First-principles data

When neutral interstitial O in InAlPAs (R3m) (28-atom simulation cell, with respect to the elemental phases) is calculated with PBE+D3(BJ) (remark: doubtful: it includes the strain energy of another functional's geometry), the formation enthalpy is -2.39 eV.
When V substituting for W in NbWSe4 (P-6m2) (1 in 4) is calculated with GFN1-xTB (tight binding) (remark: doubtful: the cells may differ in a second way, such as a distortion that only some of them made, so their differences needn't come from the stated change), the near-Fermi-level density of states (DOS, window half-width ≈ 0.4 eV) is 0.740 states/eV per atom.